Computed values

r²SCAN+rVV10 run on CdGe2Br6 [C2/m] finished: Br-site bond length averaged over the 3 nearest neighbours = 2.803 Å